DFT results

Q: What does transition-state theory on PBE0-D3(BJ) give for the gas-phase reaction BMe2(OiPr) → BHMe2 + Me2CO (remark: not checked against measurements)?
A: The log10 of the first-order rate coefficient at the high-pressure limit, in s⁻¹, at 200 °C is -9.4, the log10 of the first-order rate coefficient at the high-pressure limit, in s⁻¹, at 300 °C is -5.4 and the log10 of the first-order rate coefficient at the high-pressure limit, in s⁻¹, at 400 °C is -2.6.

Task: estimate the DFT (r2SCAN) result for F on O's site next to interstitial H in monoclinic ZrO2 [P21/c] (in its lowest form at each charge) (remark: the pair may not be bound; not checked against measurements).
Answer: relaxation volume in charge state +2 with the Fermi level at the valence band maximum -0.7 Å3, charge-state +2 relaxation volume, Fermi level pinned to the conduction band edge -0.5 Å3, linear strain dependence of the formation energy under in-plane biaxial tension on (001), defect charge +2, Fermi level pinned at the valence band edge -26 meV/% and dE_f/dε (uniaxial stress ∥ [100], tensile ε > 0, q = +2, E_F = E_VBM) 58 meV/%